Q: What does LAK ΔSCF on r2SCAN geometries give for an Al atom (bonded to 4 O at 1.73 to 1.98 Å; 2.1 Å from the defect's centre; 3.6 Å into the amorphous Al2O3 from the electrode's outer plane) at an O vacancy (2.1 Å into the amorphous Al2O3 from the electrode's outer plane) in a stack of amorphous Al2O3 film with TiN(001) top and bottom electrodes and 5.2 × 10¹⁴ cm⁻² of extra oxygen (remark: atoms' shifts narrowly missed their lab check; one small model of the interface; the stack has a lower, rebuilt form; the frozen core made Al's shifts 12% off in test molecules)?
A: The Al 2p chemical shift relative to the same atom in the absence of the defect is 0.95 eV.

Task: estimate the HSE06 ΔSCF result for an Al atom (bonded to 5 O at 1.78 to 2.02 Å; 4.0 Å from the defect's centre; 0.1 Å into the amorphous InGa3Zn2O8 from the interface) at an O vacancy with added S (charge +6; 0.3 Å into the amorphous InGa3Zn2O8 from the interface) in a stack of a-Al2O3-coated a-InGa3Zn2O8 (remark: atoms' shifts narrowly missed their lab check; one small model of the interface; includes a wider rearrangement of the stack; an unsure alignment; atoms move off their sites; the passivant doesn't stay bonded at the defect; the frozen core made Al's shifts 12% off in test molecules; includes this model's interface dipole).
Answer: aluminum 2p binding energy minus its average over the interior of the amorphous Al2O3 lacking the defect 0.65 eV